Calculated properties

the Si + As system (two neutral atoms in free space) (lowest-energy state found, with respect to the isolated atoms) was studied in scalar-relativistic LDA (remark: not checked against measurements), where its interaction energy (1.8 Å apart) equals -3.225 eV and its interaction energy (2 Å apart) equals -4.340 eV.

Within scalar-relativistic LDA, the Kr + Re system (two neutral atoms in free space) (lowest-energy state found, with respect to the isolated atoms) (remark: not checked against measurements) is found to have an interaction energy (0.8 Å apart) of 561.6 eV, an interaction energy (0.9 Å apart) of 348.6 eV and an interaction energy (1 Å apart) of 220.1 eV.

Within scalar-relativistic r²SCAN, the Al + Ru system (two neutral atoms in free space) (lowest-energy state found, with respect to the isolated atoms) (remark: not checked against measurements) is found to have an interaction energy (0.2 Å apart) of 10432.0 eV, an interaction energy (0.25 Å apart) of 6392.9 eV, an interaction energy (0.3 Å apart) of 4180.6 eV, an interaction energy (0.35 Å apart) of 2895.2 eV, an interaction energy (0.4 Å apart) of 2082.9 eV and an interaction energy (0.45 Å apart) of 1501.6 eV.

Within scalar-relativistic r²SCAN, an isolated pair of neutral B and Tl atoms (lowest electronic state found, relative to the separate atoms) (remark: not checked against measurements) is found to have an interaction energy (0.2 Å apart) of 6433.2 eV, an interaction energy (0.25 Å apart) of 3989.5 eV, an interaction energy (0.3 Å apart) of 2630.0 eV, an interaction energy (0.35 Å apart) of 1789.6 eV, an interaction energy (0.4 Å apart) of 1254.9 eV and an interaction energy (0.45 Å apart) of 907.7 eV.